{"formula": "Ru (elemental ruthenium)", "sg": "P63/mmc", "case": "ordered alloy formed by replacing 1 out of every 16 Ru atoms with Hf, cell formula Ru15Hf, SG P-6m2, charge 0", "xc": "r²SCAN", "mean lattice constant a (of the host's cell) [Å]": 2.723, "mean lattice constant c (of the host's cell) [Å]": 4.320}
{"formula": "Cu (copper)", "sg": "Fm-3m", "case": "ordered alloy formed by replacing 1 out of every 16 Cu atoms with W, neutral Cu15W cell, space group Im-3m", "xc": "PBEsol", "mean lattice constant a (of the host's cell) [Å]": 3.600}
{"formula": "InP (indium monophosphide)", "sg": "F-43m", "case": "ordered alloy formed by replacing 1 out of every 8 P atoms with Si, cell formula In8P7Si, SG F-43m, charge 0", "xc": "RPBE", "mean lattice constant a (of the host's cell) [Å]": 6.038}
{"formula": "TiN (titanium(III) nitride)", "sg": "Fm-3m", "case": "ordered alloy formed by replacing 1 out of every 8 Ti atoms with Si, neutral Ti7SiN8 cell of symmetry Fm-3m", "xc": "RPBE", "mean lattice constant a (of the host's cell) [Å]": 4.246}